- amorphous SiO<sub>2</sub> surface with an OH density of 4.1 nm⁻², etch step (*O)3Si(OH) + HF(g) + HF(g) → (*O)2SiF(OH) + *OH + HF(g) (HF breaking the Si-O back bond, with a second HF as the proton's relay), starting geometry around one Si atom: Si-O bonds of 1.59, 1.61, 1.64 and 1.65 Å, in a cell of 1.45 nm²: r2SCAN+rVV10 (remark: one patch of a glass that a learned potential made; one site of one small amorphous model; the saddle covers only part of the step; the surface is metastable, as it has a lower form) ZPVE correction to the activation barrier from the adsorbed state -0.10 eV
- Ge(111) with a full layer of H, one on each top Ge atom, etch step (*Ge)3Ge(CH3) + HCl(g) → (*Ge)2GeCl(CH3) + *GeH (HCl breaking the Ge-Ge back bond), simulation cell with a 1.25 nm² cross-section parallel to the surface: r2SCAN+rVV10 ZPVE correction to the activation barrier from the adsorbed state -0.04 eV, zero-point contribution to the energy of the transition state above the separated reactants -0.02 eV, zero-point energy correction to the pre-reaction adsorption energy 0.02 eV, zero-point vibrational energy correction to the reaction energy, separated reactants to product 0.07 eV
- amorphous Si2N2O with 1.7 NH2, 3.4 OH and 3.4 NH per nm², reaction NH2* + N2H4 → NHNH2* + NH3 (surface group's replacement), calculated in a cell of 1.18 square nanometers: r2SCAN+rVV10 (remark: one patch of a glass that a learned potential made) ZPE(TS) − ZPE(adsorbed reactants) -0.12 eV, zero-point correction to E<sub>TS</sub> − E(separated reactants) 0.00 eV, ZPE correction to E<sub>ads</sub> (before reaction) 0.11 eV
- hydroxylated m-HfO<sub>2</sub>(-111) (2.3 terminal OH nm⁻², 2.3 bridging OH nm⁻²), reaction O-H* + Cu(hfac)2 → O-Cu(hfac)* + Hhfac (first ligand exchange), cell cross-section 1.31 nm² parallel to the surface: r2SCAN+rVV10 difference in zero-point energy between the transition state and the adsorbed state -0.05 eV, zero-point vibrational contribution to the energy of the activated complex, relative to the separated reactants -0.06 eV, ΔZPE of reaction (separated reactants → separated products) 0.01 eV